DFT results

Pd4Zr3 [No. 148], (3-2-12) surface plane; r2SCAN meta-GGA; work function φ 4.03 eV
Zr2ZnAs [P21/m], (20-1) surface; r2SCAN meta-GGA; work function φ 4.00 eV
Sn2Y [No. 63], (041) surface plane; r2SCAN meta-GGA; work function φ 4.27 eV
Cd [Fm-3m], (100) surface; r2SCAN meta-GGA; work function φ 3.88 eV; vs experiment: Cd (P63/mmc): work function 4.22 eV (polycrystal or average over low-index faces)
Bi2FeY6 [No. 189], (10-10) surface plane; r2SCAN meta-GGA; work function φ 3.10 eV
GaCu2Y3 [No. 164], (01-14) surface plane; r2SCAN+rVV10; work function φ 3.56 eV
V3CP [No. 63], (130) surface plane; r2SCAN meta-GGA; work function φ 4.34 eV
Mo2Nb6Hf [No. 12], (11-3) surface plane; r2SCAN meta-GGA; work function φ 4.52 eV
TaZr2Te6 [No. 12], (20-1) surface plane; r2SCAN+rVV10; work function φ 4.80 eV
SnHf4C3 [No. 194], (10-12) surface plane; r2SCAN+rVV10; work function φ 3.69 eV
AlAg3 [No. 129], (001) surface plane; r2SCAN meta-GGA; work function φ 4.14 eV
IrCo2Sc5 [No. 140], (101) surface plane; r2SCAN meta-GGA; work function φ 3.04 eV
Cu3PdLa2 [No. 69], (110) surface plane; r2SCAN meta-GGA; work function φ 2.79 eV
Pd5B [No. 14], (010) surface plane; RPBE; work function φ 4.82 eV
Sn3PdBa [No. 107], (100) surface plane; r2SCAN meta-GGA; work function φ 3.70 eV
SrAuIn [Pnma], (112) surface; r2SCAN meta-GGA; work function φ 3.32 eV
Ti8Al7ScN16 [No. 2], (301) surface plane; r2SCAN meta-GGA; work function φ 2.62 eV
Bi2Ce3S [No. 164], (10-13) surface plane; r2SCAN meta-GGA; work function φ 3.15 eV
Heusler Pd2HfAl [Fm-3m], (111) surface; r2SCAN meta-GGA; work function φ 4.67 eV
Ga2NiCo [No. 225], (110) surface plane; r2SCAN meta-GGA; work function φ 4.80 eV
TaRhSn [F-43m], (110) surface; r2SCAN meta-GGA; work function φ 4.40 eV
Ni7Fe5 [No. 123], (113) surface plane; r2SCAN meta-GGA; work function φ 4.95 eV
Fe4Cr [No. 69], (001) surface plane; r2SCAN meta-GGA; work function φ 4.80 eV
Sn2AgP [No. 166], (10-14) surface plane; r2SCAN meta-GGA; work function φ 4.16 eV